Calculated properties

We ran harmonic transition-state theory on RPBE//rev-vdW-DF2 on TaCl* → Ta* + Cl* on Al-terminated Al₃Ta(110) with 2.9 I/nm² precoverage (A = 1.4 nm²) (remark: an adsorbed state may be short-lived) and found that its log10 of the forward rate constant in s⁻¹ (200 °C) is 8.0, its log10 of the forward rate constant in s⁻¹ (300 °C) is 8.7, its log10 of the forward rate constant in s⁻¹ (400 °C) is 9.3 and its log10 of the backward rate constant in s⁻¹ (300 °C, per site at unit coverages) is 9.5.
When diffusion of the pair of substitutional Si and a vacancy on Al sites along the Σ11 (113)[1-10] symmetric tilt grain boundary in L12 Al3Sc is calculated with RPBE (remark: not checked against measurements; a lower path may exist), the migration barrier (along [1-10]) is 0.93 eV, the migration barrier (along [33-2]) is 1.10 eV, the migration barrier in the easiest direction minus the bulk's is -0.05 eV and the migration barrier in the easiest direction minus the bulk's, plus the segregation energy is -0.17 eV.
We ran r²SCAN on a Zn atom (bonded to 4 O; 2.80 Å from the defect) at interstitial H (charge +1; as a hydroxyl; nearest metals Ga at 2.4 Å, Zn at 2.7 Å, Ga at 2.8 Å, Zn at 2.8 Å and Ga at 3.4 Å) in amorphous Ga-Zn oxide (Ga:Zn = 1:1) (remark: not checked against measurements; a learned potential made the glass; without the cell's charged background, about 0.2 eV higher per unit of positive charge; with the core hole its sign may differ) and found that its initial-state Zn 1s binding-energy shift (relative to its element's mean in the defect-free film) is 0.08 eV and its initial-state Zn 1s binding-energy shift (relative to the same atom without the defect) is -0.04 eV.
When the gas-phase dissociative ionization e⁻ + Ge(hmds)2 → Ge(hmds)⁺ + hmds + 2 e⁻ (hmds: bis(trimethylsilyl)amido) is calculated with ωB97M-V//ωB97X-D3(BJ) (remark: not checked against measurements), the thermochemical threshold energy at 0 K is 9.23 eV.
We ran r²SCAN+rVV10 on a free-standing (101) film of 8 cation layers cut from polar orthorhombic (Pca21) ZrO2 (polar axis c, with 1 × (O replaced by NH) on each face per 37 Å² cell) (remark: not checked against measurements; it may have no barrier to the lower form; only metastable) and found that its mean bond length of N bound to 4 cations (inside the film) is 2.12 Å and its mean Bader charge of N bound to 4 cations (inside the film) is -1.66 e.
When CH₂ on tetragonal MoSi₂(112), Si-terminated, precovered with CH₃ (6.5 nm⁻²) (A = 1.24 nm²) is calculated with rev-vdW-DF2 (remark: the surface itself rearranges; the layer has a lower arrangement that the search missed; may include a further rebuilding of the surface), the shortest bond from adsorbate C to surface Si is 1.88 Å, the shortest bond from adsorbate C to surface Mo is 2.51 Å, the shortest bond from adsorbate H to surface Mo is 2.02 Å and the longest C-H bond length within the adsorbate is 1.18 Å.
We ran RPBE//rev-vdW-DF2 on the reaction AlH(CH3)I* → Al(CH3)I* + H* on Al/Cu-terminated η2-CuAl(001) (axes b < c < a) (remark: this method puts whole depositions too far uphill) and found that its reaction energy (each species adsorbed separately) is 0.31 eV.
We ran HSE06-D3(BJ)//r²SCAN+rVV10 with a ωB97M-V cluster correction on the etch step (*N)2(*NH)SiCl + HCl(g) + H2O(g) → (*N)2SiCl2···*NH2 + H2O(g) (HCl adding across the Si-N back bond (to *NH), with H2O as the proton's relay) on (0001) surface of β-Si₃N₄ terminated by Cl (6.0 nm⁻²) and NH (6.0 nm⁻²) (in-plane cell area of 1.50 nm²) (remark: not checked against measurements) and found that its co-adsorption energy of both molecules before reaction (negative if bound) is -0.53 eV and its reaction energy (from the separated reactants to the separated products) is 1.80 eV.
When the transition state for N diffusion into Si-terminated ZrSi₂(021) (axes c < a < b, the most weakly bound atom of an adsorbed layer of 9.8 N atoms/nm² (6 per cell), with the others left on the surface, between its most stable site on the surface and that up to 2.58 Å deep) is calculated with rev-vdW-DF2 (remark: the layer reconstructs the surface, and other reconstructions may be lower), the vibrational frequency of N in the fixed host (lower of two modes across the path) is 401 cm⁻¹ and the vibrational frequency of N in the fixed host (higher of two modes across the path) is 756 cm⁻¹.
When interstitial O in HfO2 (Pca21) (net spin 1 μB at charge -1 and 0 μB at charge -2) is calculated with DD-r²SCAN (remark: one charge is never the lowest (negative U)), the transition level above valence band (-1/-2) is 2.26 eV and the transition level below conduction band (-1/-2) is 4.62 eV.
When Rh(acac)3 adsorbed on B-precovered Rh(211) (11.2 B/nm²) (1.78 nm² cell, acac: acetylacetonate) is calculated with rev-vdW-DF2 (remark: the surface itself rearranges), the net Bader charge on the adsorbate is -0.75 e, the work function change on adsorption is -1.46 eV and the highest harmonic wavenumber of the adsorbate is 3115 cm-1.
When the intermediate in the aqueous cleavage of the Si-Si bond of SiH(SiH3)(OH)-SiH3 (a cluster model of silicon) by HF2⁻ with NH4⁺ (3 further explicit waters, etchant at 1 mol/L, its parts already together, associative path; at this point: adduct) is calculated with B3LYP-D4/C-PCM, the Si-Si distance (bond to the leaving group) is 2.352 Å, the Si-F distance (new bond) is 1.844 Å and the angle between the new bond and the bond to the leaving group is 88 degrees.
We ran HSE on nitrogen vacancy near the interface of (0001)-oriented Al₀.₂₅Ga₀.₇₅N with Al₂O₃ (6.1 Å into the Al0.25Ga0.75N from interface 2, the N face, (000-1), of Al0.25Ga0.75N against Al2O3, total charge +1, reaction: the N vacancy + H2 → 2 H on its cations) (remark: one path at one site in one model; the H2 is bound to the site; more than one step, with one saddle converged; not checked against measurements) and found that its reverse barrier is 1.83 eV.
When the (B(C) + S(C)) complex in 4H-SiC (lowest-energy configuration for each charge state) is calculated with HSE (remark: not checked against measurements), the relaxation volume (charge -1, Fermi level at the valence band top) is 16.0 Å³, the relaxation volume (charge -1, Fermi level at the conduction band bottom) is 15.6 Å³, the slope of the formation energy with tensile biaxial strain in the (001) plane (charge -1, Fermi level at the valence band top) is -416 meV/%, the slope of the formation energy with tensile strain under uniaxial stress along [100] (charge -1, Fermi level at the valence band top, minimum over orientations) is -179 meV/% and the slope of the formation energy with tensile strain under uniaxial stress along [100] (charge -1, Fermi level at the valence band top, maximum over orientations) is -137 meV/%.
When Janus monolayer SnSiTe₂ of SnS type with Si–Te in the top sublayer and Sn–Te in the bottom sublayer (relaxed from a polar initial structure) is calculated with r²SCAN+rVV10 (remark: not checked against measurements; another form is lower than the polar one), the shortest Sn-Te distance (Sn with 5 neighbors) is 2.89 Å, the longest Sn-Te distance (Sn with 5 neighbors) is 3.36 Å, the shortest Si-Te distance (Si with 5 neighbors) is 2.65 Å and the longest Si-Te distance (Si with 5 neighbors) is 3.60 Å.
When a Co(Mg) center in MgO (Fm3̄m) (charge +2, spin 1/2, about D3d symmetry, nucleus: O with 6 Mg at 2.09 to 2.12 Å, 3.62 Å from the atom with the most spin, mean of 2 alike) is calculated with r²SCAN on HSE06 geometries, the quadrupole coupling eQVzz/h of ¹⁷O is -0.20 MHz and the net spin on the atom (in its Voronoi cell) is 0.008 electrons.
We ran r²SCAN ΔSCF on r²SCAN+rVV10 geometries on a C atom (in C2H5Ga; bonded to 2 H, C and Ga) of the adsorbed product of the step O-H* + O-GaEt2* → (O)2GaEt* + C2H6 (earlier: GaEt3 binds at O-H and loses Et as C2H6) on hydroxylated α-Al2O3(0001), with 15.3 bridging OH per nm² (coverage 0.73 per nm²) (remark: not checked against measurements; the product may have lower forms) and found that its core-level C 1s binding-energy shift (relative to C bonded to 2 H, C and Ga in gaseous GaEt3) is -1.10 eV, its initial-state part of the C 1s shift (relative to C bonded to 2 H, C and Ga in gaseous GaEt3) is -0.45 eV and its final-state (screening) part of the C 1s shift (relative to C bonded to 2 H, C and Ga in gaseous GaEt3) is -0.65 eV.
When the reaction Hf* + 4 F* + SiCl4(g) → Hf vacancy + HfF3Cl(g) + SiFCl3(g) at a top Hf atom (originally bonded to 6 F) on HfF4(-111) (1.78 nm² cell) is calculated with RPBE//r²SCAN+rVV10 (remark: r2SCAN+rVV10 missed its lab check on which materials etch), the overall reaction energy per atom removed is 0.91 eV.
When a Fe(C) center in diamond (C) (charge -1, spin 1/2, about C3v symmetry, nucleus: C with 3 C at 1.49 to 1.52 Å and 1 Fe at 1.75 Å, 1.75 Å from the atom with the most spin, mean of 3 alike) is calculated with r²SCAN on HSE06 geometries (remark: in a test radical the isotropic part was over 25% off the all-electron value), the isotropic ¹³C hyperfine coupling a is -10.9 MHz and the axial ¹³C hyperfine coupling b (A∥ = a + 2b) is 1.45 MHz.
We ran r²SCAN on TiAl (P4/mmm) (CuAu-type (L1_0), balanced biaxial tension within (001), zero stress normal to the plane) (remark: run without spin, though a magnetic state lies lower at the highest stress; past the first instability in r2SCAN) and found that its lowest phonon frequency (over a small supercell's wavevectors without the translations, negative if imaginary, at 8% biaxial strain) is -2.55 THz.
When a substitutional vanadium impurity at the Ga site in zinc-blende GaAs (lowest-energy configuration for each charge state) is calculated with r²SCAN (remark: one charge would lose its carrier to a band), the transition level above valence band (0/-1) is 1.16 eV, the pressure coefficient of the transition level's height above the valence band (0/-1) is 13 meV/GPa and the pressure coefficient of the transition level's depth below the conduction band (0/-1) is 98 meV/GPa.
When an O atom (neighbours Ga at 1.85 Å (which has 4 O), Ga at 1.86 Å (4 O), In at 2.11 Å (5 O)) in amorphous In-Ga-O with In:Ga = 1:2 (defect-free, melt-quenched sample 8, broadened by 1 eV, energy scale aligned to the experimental peak of ZnO) is calculated with r²SCAN with a full core hole (remark: not checked against measurements; a learned potential made the glass), the peak cross-section of the O K-edge absorption (1st of 4 peaks) is 1.36 Mb, the peak cross-section of the O K-edge absorption (2nd of 4 peaks) is 1.18 Mb, the peak cross-section of the O K-edge absorption (3rd of 4 peaks) is 0.44 Mb and the peak cross-section of the O K-edge absorption (4th of 4 peaks) is 0.40 Mb.
We ran binary-encounter-Bethe (BEB) theory on G0W0 levels//ωB97X-D3(BJ) on gaseous GaCl3(OMe2) (name: trichloro(dimethyl ether)gallium) (remark: this method missed its lab check) and found that its peak total electron-impact ionization cross section is 20.1 Å².
We ran r²SCAN on Cl on O's site in amorphous Ga-Zn oxide (Ga:Zn = 1:2) (at an O site originally bonded to Ga at 1.83 Å, Ga at 1.85 Å, Zn at 1.99 Å) (remark: a learned potential made the glass; not checked against measurements; one site in one model; includes a lasting rearrangement of the glass) and found that its Fermi level, counted upwards from the conduction band minimum, at which the ion takes two electrons and parts into a neutral O vacancy and a distant ion (charge +1) is 0.39 eV.
We ran RPBE//rev-vdW-DF2 on the reaction Si2Cl6* → 2 SiCl3* on Si-terminated IrSi(011) (axes b < a < c) precovered with 19.1 Ir per nm² (A = 1.57 nm²) (remark: DFT didn't follow the whole path; the saddle is mainly another motion than the bond's breaking; it binds differently on the clean surface; the clean surface's value is doubtful) and found that its energy of the transition state less that on the clean surface, both relative to the gas is 0.04 eV.
We ran ωB97X-D3(BJ) on the pre-reactive complex for gas-phase ligand exchange between Mo(CH₃)Cl₃ and Al(CH₃)₃ to form Mo(CH₃)₂Cl₂ and Al(CH₃)₂Cl (S = 1) and found that its Al-Cl distance (bond that the reaction forms) is 2.42 Å and its Al-Cl Mayer bond order (bond that the reaction forms) is 0.36.
When a free-standing (100) slab, 0.79 nm thick, of PtAl₂ (Fm3̄m) (5-atomic-layer slab, Al termination on both surfaces, 300 K, current ∥ [001]) is calculated with r²SCAN (remark: not checked against measurements), the ballistic conductance per width is 8.34 G₀/nm, the ballistic conductance per cross-sectional area is 0.821 ×10¹⁵ S/m², the ratio to the bulk's ballistic conductance per area is 0.892 and the ratio to the bulk's conductivity (at the same constant relaxation time) is 0.768.
When a free-standing (0001) slab, 3.01 nm thick, of Ti (P6₃/mmc) (13-layer slab) is calculated with r²SCAN (remark: magnetic here, unlike the bulk, perhaps spuriously; functionals differ widely on its moments), the largest atomic magnetic moment is 0.91 μB, the lowest atomic magnetic moment (negative if opposed to the largest) is -0.27 μB and the net sum of the atomic magnetic moments (per 13-atom cell) is 1.38 μB.
We ran LAK on r²SCAN geometries on an O atom (bonded to 2 Ga and 1 Zn; 3.60 Å from the defect) at interstitial H (charge -1; as a hydroxyl; nearest metals Ga at 2.4 Å, Zn at 2.4 Å, Zn at 2.5 Å, Ga at 3.0 Å and Ga at 3.4 Å) in amorphous Ga-Zn oxide (Ga:Zn = 2:1) (remark: such values missed their lab check; a learned potential made the glass; metals trap two of the electrons; includes a lasting rearrangement of the glass; the sign means little, as η is near 1) and found that its quadrupole coupling C_Q of ¹⁷O is -4.26 MHz.
We ran r²SCAN+rVV10 on the reaction WCl5 → WCl4* + Cl* (dissociative adsorption) on Co(0001) clean surface (surface supercell of 0.84 nm²) (remark: this method missed its lab check on barriers) and found that its transition-state energy (relative to the separated reactants) is -4.03 eV.
When an ordered monolayer of C6H6O (R-OH → RO* + H*, R = phenyl, H* on a surface anion) on unmodified AlN (101̄0) surface (4.32 molecules/nm², 2 per cell) is calculated with BEEF-vdW on rev-vdW-DF2 geometries (remark: this kind of calculation missed its lab check; such changes were mostly too negative), the change in work function on coating (the step in the vacuum level, with no band bending) is -0.28 eV.
When the etch step (*O)3Si(OH) + HF(g) + H2O(g) → (*O)3SiF + H2O(g) + H2O(g) (HF replacing OH, with H2O as the proton's relay) on hydroxylated α-cristobalite SiO₂(101) surface with a single-silanol density of 4.9 OH/nm² (cell area 1.63 nm²) is calculated with r²SCAN+rVV10 (remark: this method missed its lab check on barriers; a lower path may exist), the activation barrier (from the adsorbed state) is 1.17 eV, the transition-state energy (relative to the separated reactants) is -0.31 eV, the reverse barrier (from the adsorbed products) is 1.19 eV and the overall barrier (largest rise from any state to a later one, desorption included) is 1.26 eV.